Simulation summary

TiIn [P4/mmm], +0.75% uniaxial strain along [100] / SevenNet-0 (machine-learned potential) / energy relative to the unstrained cell: 0.062 meV/atom / uniaxial stress, positive in tension: 0.126 GPa
ordered Sc₀.₄In₀.₂Al₀.₄N [R-3m, #166], -1% [0001] uniaxial strain / MACE-MPA-0 (machine-learned potential) / energy relative to the unstrained cell: 1.179 meV/atom / uniaxial stress, positive in tension: -3.518 GPa
beta-NaFeO2-type magnesium silicon nitride, (010) in-plane biaxial strain of +1% / PET-OMAD-S (machine-learned potential) / energy relative to the unstrained cell: 1.771 meV/atom / mean in-plane stress, positive in tension: 2.672 GPa
ordered Hf₀.₅Ti₀.₅S₂ [P-3m1, #164], (0001) in-plane biaxial strain of -2% / optB88-vdW / energy relative to the unstrained cell: 9.370 meV/atom / mean in-plane stress, positive in tension: -3.701 GPa
LuAl3O6 [R3], -0.8% uniaxial strain along [1-100] / GGA-PBE / energy relative to the unstrained cell: 0.562 meV/atom / uniaxial stress, positive in tension: -2.217 GPa
lithium beryllium silicate [C222₁, #20], (001) in-plane biaxial strain of -1% / SevenNet-0 (machine-learned potential) / energy relative to the unstrained cell: 0.850 meV/atom / mean in-plane stress, positive in tension: -1.458 GPa
KNbO3 [Pm-3m], -2.25% biaxial strain in the (110) plane / GGA-PBEsol / energy relative to the unstrained cell: 15.99 meV/atom / mean in-plane stress, positive in tension: -9.271 GPa
In₄Al₂As₃Sb₃ [P3m1, #156], +1.6% [11-20] uniaxial strain / GGA-PBEsol / energy relative to the unstrained cell: 1.412 meV/atom / uniaxial stress, positive in tension: 1.026 GPa